the aqueous equilibrium [Co(C2HO4)(H2O)5]⁺ ⇌ [Co(C2O4)(H2O)4] + H2O + H⁺, ligand, in any protonation state: oxalate
functional: PBE0-D3(BJ)/SMD//B3LYP-D4 with 12 explicit outer waters
remark: the same calculation in ωB97M-V/SMD missed its lab check; the method's mean absolute error on like measurements is 2.2 log units
pKa at 25 °C: -2.8

N on O's site in amorphous In-Ga-Zn oxide (In:Ga:Zn = 1:3:2), at an O site originally bonded to Ga at 1.82 Å, Ga at 1.83 Å, Zn at 1.99 Å
functional: HSE06
remark: a learned potential made the glass; not checked against measurements, and a related check on crystals missed; one site in one model
transition level above valence band (+1/-1): 1.61 eV

two-atom system of uncharged Ca and Cs in free space, lowest electronic state found, head-on collision, by centre-of-mass energy
functional: scalar-relativistic LDA
remark: not checked against measurements
distance of closest approach (at 1000 eV): 0.609 Å
distance of closest approach (at 3000 eV): 0.4198 Å

amorphous In2O3, In atom (bonded to 6 O; 3.88 Å from the defect) at interstitial H (charge +1; as a hydroxyl; nearest metals In at 2.5 Å, In at 2.6 Å, In at 2.9 Å, In at 3.1 Å and In at 3.3 Å)
functional: r2SCAN
remark: not checked against measurements; a learned potential made the glass; the structure isn't a minimum in HSE06; without the cell's charged background, about 0.2 eV higher per unit of positive charge; with the core hole its sign may differ
initial-state In 1s binding-energy shift (relative to its element's mean in the defect-free film): 0.09 eV
initial-state In 1s binding-energy shift (relative to the same atom without the defect): 0.07 eV

normal As–As bond in the vicinity of the In0.5Ga0.5As(001)/Al2O3 interface (In0.5Ga0.5As with As termination), 1.2 Å into the In0.5Ga0.5As from interface 1, the upper As-terminated (001) face of In0.5Ga0.5As against Al2O3
functional: TASK
remark: one site in one model; one charge is only metastable; the same calculation in HSE06 missed its lab check
transition level above valence band of In0.5Ga0.5As (+2/+1): -0.32 eV
transition level above valence band of In0.5Ga0.5As (+1/0): -0.20 eV

the gas-phase ion-pair formation e⁻ + Ni(OH)(Me-amd) → Ni(OH)⁺ + Me-amd⁻ + e⁻, Me-amd: N,N'-dimethylacetamidinato
functional: ωB97M-V//ωB97X-D3(BJ)
remark: not checked against measurements
thermochemical threshold energy at 0 K: 10.30 eV

non-crystalline In–Ga–Zn oxide with [In]:[Ga]:[Zn] = 10:1:1, In atom (bonded to 5 O; 3.94 Å from the defect) at an O vacancy holding one H (charge -1; as H on metal; the missing O was bonded to 3 In; nearest metals Ga at 1.6 Å, In at 2.1 Å, In at 2.1 Å, In at 2.2 Å and In at 3.9 Å)
functional: r2SCAN
remark: such values missed their lab check, which had only other elements; a learned potential made the glass; it may ionize in a larger cell; metals trap two of the electrons, and in HSE06 such forms are almost never as stable as charge +1
quadrupole coupling C_Q of ¹¹⁵In: -155 MHz
field-gradient asymmetry η: 0.81

Be (P63/mmc), brittle cleavage parallel to the (01-12) crystallographic plane, cut between atomic planes 0.44 Å apart
functional: r2SCAN
rigid separation energy (at a rigid opening of 1.4 Å): 3.932 J/m²
rigid separation energy (at a rigid opening of 1.9 Å): 4.333 J/m²
rigid separation energy (at a rigid opening of 2.6 Å): 4.610 J/m²
rigid separation energy (at a rigid opening of 3.6 Å): 4.770 J/m²
rigid separation energy (rigidly separated, far apart): 4.836 J/m²

Ca2Cu (Pnma), r2SCAN structure, axes b < a < c
functional: r2SCAN + Boltzmann transport with a constant mean free path
remark: this method missed its lab check; without dispersion, so weakly bound layers or chains may lie too far apart; the bands' parts of the mean Hall coefficient nearly cancel, so unequal scattering could change even its sign
apparent carrier density from the size of the mean Hall coefficient at 295 K: 6.42 ×10²² cm⁻³
Hall mobility at 295 K per nm of mean free path: 0.492 cm²/(V s)

decomposition of adsorbed SiH3Cl to adsorbed SiH2Cl and adsorbed H on silicon-terminated TiSi(210) (indexed with b < c < a)
functional: harmonic transition-state theory on rev-vdW-DF2
remark: this method missed its lab check on barriers
log10 of the forward rate constant in s⁻¹ (200 °C): 12.5
log10 of the forward rate constant in s⁻¹ (300 °C): 12.7
log10 of the forward rate constant in s⁻¹ (400 °C): 12.8
log10 of the backward rate constant in s⁻¹ (300 °C, per site at unit coverages): 12.1
log10 of the reaction probability per collision from the gas (300 °C): 0.0

wurtzite AlN with 33.3% Sb on the cation sublattice, stress-free, one quasi-random Al32Sb16N48 cell
functional: HSE06
remark: the same calculation in r2SCAN+rVV10 missed its lab check
optical permittivity perpendicular to c: 7.71
optical permittivity along c: 7.27

gaseous SbMe, name: methylantimony
functional: binary-encounter-Bethe (BEB) theory on Hartree-Fock orbitals with an ωB97M-V threshold
remark: not checked against measurements
peak total electron-impact ionization cross section: 8.45 Å²
electron energy at the peak of the ionization cross section: 54 eV

S_N substitutional defect at the 180° DW on (11-20) in wz-AlN, the armchair inversion boundary, charge +1, one defect per 107 Å² of wall, wall moving held flat
functional: r2SCAN on r2SCAN+rVV10 geometries
remark: not checked against measurements
barrier for the same area of wall without the defect: 2.048 eV

Si-doped, O-deficient polar orthorhombic Pca2_1 ZrO2 with Si on 3.12% of cation sites and uncompensated vacancies on 1.56% of O sites, stress-free, one quasi-random Zr31SiO63 cell, lowest unconstrained path found for polarization reversal in 32 formula units
functional: HSE06 on r2SCAN+rVV10 geometries
remark: not checked against measurements; may be too low; the saddle is unconfirmed; a path that begins at a vacancy wasn't tried
switching barrier: 62.5 meV per formula unit

the gas-phase ion-pair formation e⁻ + AlH(iBu) → AlH⁻ + iBu⁺ (rearranged) + e⁻
functional: CCSD(T)//ωB97X-D3(BJ)
remark: not checked against measurements
thermochemical threshold energy at 0 K: 8.14 eV

amorphous oxide of In and Ga in the atomic ratio 3:1, O atom (bonded to 2 In and 1 Ga; 2.47 Å from the defect) at interstitial H (charge -1; as H on metal; nearest metals Ga at 1.7 Å, In at 1.7 Å, Ga at 2.6 Å, In at 2.9 Å and In at 3.4 Å)
functional: r2SCAN
remark: not checked against measurements; a learned potential made the glass; usually not the lowest form at this charge; includes a lasting rearrangement of the glass; without the cell's charged background, about 0.2 eV higher per unit of positive charge; with the core hole its sign may differ
initial-state O 1s binding-energy shift (relative to its element's mean in the defect-free film): 0.10 eV
initial-state O 1s binding-energy shift (relative to the same atom without the defect): -0.24 eV

wet-etch reaction in which aqueous OH⁻ breaks the Ge-Ge bond of germanium modeled as a GeH(OH)2-GeH3 cluster, 3 further explicit waters, etchant at 1 mol/L, associative path
functional: PBE0-D3(BJ)/SMD//B3LYP-D4
remark: this method missed its lab check
Gibbs energy of the product complex relative to the separated reactants (25 °C): 6.0 kJ/mol

+2 charged peroxide defect (self-trapped holes) in amorphous indium gallium zinc oxide (In:Ga:Zn = 2:1:1), on atoms within a few Å of an O site at the top of the valence band, originally bonded to Zn at 1.90 Å, Ga at 1.97 Å, In at 2.05 Å
functional: HSE06
remark: a learned potential made the glass; not checked against measurements, and a related check on crystals missed; one site in one model
transition level below conduction band (+2/0): 1.50 eV
transition level above valence band (+2/0): 0.89 eV

PtF2 + F channel of gas-phase PtF3 dissociation
functional: r2SCAN-D4//ωB97X-D3(BJ)
remark: not checked against measurements
bond dissociation energy at 0 K: 2.43 eV

non-crystalline InGaZnO4 formed by cooling at 3 kelvin per picosecond, O atom (neighbours Ga at 1.83 Å (which has 4 O), Zn at 1.87 Å (3 O), In at 2.16 Å (4 O); 2.63 Å from the defect) at an O vacancy holding two H (charge +1; as H2; the missing O was bonded to 1 In, 1 Ga and 1 Zn; nearest metals In at 2.1 Å, Zn at 2.4 Å, Zn at 2.9 Å, Ga at 3.0 Å and Ga at 3.2 Å)
functional: r2SCAN
remark: a learned potential made the glass; it may ionize in a larger cell; this form is never the stable one in HSE06
net s spin on the atom (in its PAW sphere): 0.011 electrons
net p spin on the atom (in its PAW sphere): 0.037 electrons

Ru(0001)-(2×2) with 0.25 ML of O in hcp sites, surface Ru atom (bonded to H and 9 Ru, and to Si of the adsorbate; 1.1 Å below the adsorbate-free surface's top heavy atom) beside reacted SiH2(NMe2)2 (split into C4H12N2Si (on O and Ru) and 2 × H (on Ru)), coverage 0.99 per nm²
functional: r2SCAN on r2SCAN+rVV10 geometries
remark: other products may be lower
Bader charge of Ru (ground state): -0.19 e
Bader charge of Ru (with the core hole, counting its charge): -0.47 e

single In atom on freestanding monolayer h-BN with one N vacancy
functional: RPBE on r2SCAN+rVV10 geometries
remark: not checked against measurements
barrier to pass through the sheet from where it lands (from above): 5.47 eV
barrier to pass through the sheet from where it lands (from below): 5.47 eV

4H-SiC, point defect Hg_{Si}, on the hexagonal site of Si, net spin 1 μB at charge -1 and 0 μB at charge -2
functional: r2SCAN + one-dimensional multiphonon theory with HSE06 coupling
remark: from an extrapolated curve; other routes probably dominate; such values missed their lab check badly, and real capture can be far faster
direct multiphonon capture cross-section at 300 K (hole capture at charge -2): 2.1e-19 cm²

interstitial O in non-crystalline Ga-Zn oxide of metal ratio Ga:Zn = 5:1, at a site where it rests at charge 0 as a peroxide ion, with O bonded to Ga at 2.00 Å, Zn at 2.32 Å, and O bonded to Ga at 1.89 Å, Ga at 1.93 Å
functional: r2SCAN
remark: a learned potential made the glass; not checked against measurements, and a related check on crystals missed; the RPA puts such levels lower in energy; one site in one model
transition level below conduction band (0/-2): 1.43 eV

gas-phase reaction SiCl2(NMe2)2 → SiCl(NMe2)2 + Cl
functional: a collision-limit estimate on ωB97M(2)//PBE0-D3(BJ)
remark: not checked against measurements
log10 of an upper bound on the high-pressure rate constant in s⁻¹ (200 °C): -35.6
log10 of an upper bound on the high-pressure rate constant in s⁻¹ (300 °C): -26.3
log10 of an upper bound on the high-pressure rate constant in s⁻¹ (400 °C): -19.8

TiN(111), with a full layer of O in the places of the next N, and H on one O in three, reaction pyridine → C5H4N* + H* (by C-H scission), 0.93 nm² cell, gas at 10 Pa
functional: transition-state theory on rev-vdW-DF2//r2SCAN+rVV10
remark: this method missed its lab check on sticking probabilities; from a constrained structure, not a true saddle; with estimated vibrations
log10 of the net rate per site in s⁻¹, ignoring competing reactions (150 °C): -34.5
log10 of the net rate per site in s⁻¹, ignoring competing reactions (250 °C): -27.9
log10 of the net rate per site in s⁻¹, ignoring competing reactions (350 °C): -23.4
log10 of the net rate per site in s⁻¹, ignoring competing reactions (450 °C): -20.5

baddeleyite (ZrO2), point defect Ru_{Zr}, net spin 1 μB at charge -3 and 0 μB at charge -4, in a metastable form at charge -4
functional: r2SCAN + one-dimensional multiphonon theory with HSE06 coupling
remark: one charge is never the lowest (negative U); it has rearranged away from the named sites; the repulsion is overstated; such values missed their lab check badly, and real capture can be far faster
direct multiphonon capture cross-section at 300 K (electron capture at charge -3): 8.9e-24 cm²

B3 AlAs, point defect Mg_{Al}, charge -1
functional: HSE06
on-site force constant of Mg (in any direction): 7.2 eV/Å²

substitutional magnesium on an ruthenium site in a-Ru37Ta37N26, mean over sites
functional: PBEsol on r2SCAN geometries
remark: not checked against measurements; a learned potential made the glass; only 2 sites gave a value
substitution energy (against bulk Mg and bulk Ru): 0.49 eV

non-crystalline In–Ga–Zn oxide with [In]:[Ga]:[Zn] = 5:1:3, O atom (bonded to 3 In and 1 Zn at 2.00 to 2.18 Å), defect-free, quenched sample 2
functional: r2SCAN with semicore states
remark: such values missed their lab check; a learned potential made the glass
quadrupole coupling C_Q of ¹⁷O: 2.19 MHz

O atom transfer from adsorbed WOF to the Si-terminated (112) surface of tetragonal WSi2, leaving WF*
functional: harmonic transition-state theory on rev-vdW-DF2
remark: this method missed its lab check on barriers; the surface itself rearranges
log10 of the backward rate constant in s⁻¹ (300 °C, per site at unit coverages): 2.7

Al2O3 (R-3c), corundum-type structure, in biaxial tension in (11-20), equal strains in the plane, free along its normal
functional: r2SCAN
strain energy (at 0.8% biaxial strain): 1.8 meV/atom
strain energy (at 2% biaxial strain): 11.0 meV/atom
strain energy (at 4% biaxial strain): 41.9 meV/atom
strain energy (at 6% biaxial strain): 89.3 meV/atom
strain energy (at 8% biaxial strain): 149.6 meV/atom